Simulation summary

- CdGe2I6 in No. 164, +3% biaxial strain in (0001), no Poisson relaxation: rev-vdW-DF2 mean NN distance 3.049 Å, smallest first-neighbour distance of germanium 3.052 Å, largest Ge–ligand distance in the first coordination shell 3.053 Å
- YScGaN3 in P3m1, on the lattice of YScAlN3: DFT (PBE) calculated smallest direct gap 1.742 eV
- AlGa2SbAs2 in No. 8, +2% equibiaxial strain in (001): AM05 calculated smallest direct gap 0.418 eV
- In3Al5N8 in P3m1: DFT (PBEsol) calculated smallest direct gap 0.394 eV
- BaSrHf2O6 in P4/mmm: DFT (LDA) V/N 14 Å³ per atom
- FeLi3N2 in No. 72, under uniaxial strain of +0.5% in the [010] direction: DFT (PBEsol) DOS near EF (about ±0.4 eV) 0.371 states/eV per atom, spin polarisation near the Fermi level -32.16 %, maximum spin magnetic moment on a single atom 0.621 Bohr magnetons, elastic strain energy 0.067 meV/atom, uniaxial stress σ (positive in tension) 1.193 GPa
- BaCaSn2O6 in P4/mmm, on the lattice of SrCaSn2O6: revTPSS calculated smallest direct gap 2.668 eV
- TiCO4 in No. 65: DFT (PBEsol) formation energy per atom -1.1 eV/atom
- AlAgSTe in No. 160: SevenNet-l3i5 (machine-learned potential) lowest Γ-point phonon frequency excluding acoustic modes (imaginary reported as negative) 41.87 cm^-1
- TaMoN2 in No. 123: PET-OMAD-S (machine-learned potential) formation energy per atom -0.7 eV/atom
- SnZrPbSrO6 in No. 82: MACE-MPA-0 (machine-learned potential) V/N 14 Å³ per atom
- rock-salt AlN: hybrid DFT (HSE06) calculated energy band gap 5.8 eV; vs experiment: AlN (P63mc): band gap 6.28 eV